DFT results

A (110) slab of LiCuIn4 [I422, No. 97] was studied in DFT (r2SCAN), where its r2SCAN molecular adsorption energy of CO2 equals -0.71 eV.
Within DFT (r2SCAN), a (112) slab of ScNiGa5 [P4/mmm, No. 123] is found to have a r2SCAN molecular adsorption energy of CO2 of -0.29 eV.
The (010) surface of La5Sb4Te [Immm] was studied in DFT (r2SCAN), where its r2SCAN molecular adsorption energy of CO2 equals -1.14 eV.
Within DFT (r2SCAN), the (10-12) surface of CePdAs [P63/mmc] is found to have a r2SCAN molecular adsorption energy of CO2 of -1.62 eV.
The (10-11) surface of Mo3S4 [R-3] was studied in DFT (r2SCAN), where its r2SCAN molecular adsorption energy of CO2 equals -0.41 eV.
A (100) slab of Sn5Se4 [P21/c, No. 14] was studied in DFT (r2SCAN), where its r2SCAN molecular adsorption energy of CO2 equals -0.15 eV.
Within DFT (r2SCAN), a (112) slab of D022-TiGa3 is found to have a r2SCAN molecular adsorption energy of CO2 of -0.47 eV.
Within DFT (r2SCAN), a (101) slab of MgPd2Sn2 [Pmmn, No. 59] is found to have a r2SCAN molecular adsorption energy of CO2 of -0.68 eV.
Within DFT (r2SCAN), the (010) surface of epsilon-Cu3Sn [Cmcm] is found to have a r2SCAN molecular adsorption energy of CO2 of -0.08 eV.
A (100) slab of Zn2SnSiAs4 [I-4, No. 82] was studied in DFT (r2SCAN), where its r2SCAN molecular adsorption energy of CO2 equals -0.19 eV.
A (110) slab of ErAu2 [I4/mmm, No. 139] was studied in DFT (r2SCAN), where its r2SCAN molecular adsorption energy of CO2 equals -0.48 eV.
Within DFT (r2SCAN), a (010) slab of TlPb2Se3 [Immm, No. 71] is found to have a r2SCAN molecular adsorption energy of CO2 of -0.14 eV.